First-principles data

| Compound | Functional | Eckart tunneling coefficient of the highest-lying transition state at 100 °C | Eckart tunneling coefficient of the highest-lying transition state at 200 °C | Eckart tunneling coefficient of the highest-lying transition state at 300 °C | Eckart tunneling coefficient of the highest-lying transition state at 400 °C |
|---|---|---|---|---|---|
| gas-phase proton-transfer reaction MoO2Br2 + PH3 → MoO2(PH2)Br + HBr | ωB97M-V//ωB97X-D3(BJ) | 1.3 | 1.2 | 1.1 | 1.1 |
| gas-phase Ti(CH3CH(CH3)O)4 + N2H4 → Ti(CH3CH(CH3)O)3(NH2NH) + CH3CH(CH3)OH | ωB97M-V//ωB97X-D3(BJ) | 1 | 1 | 1 | 1 |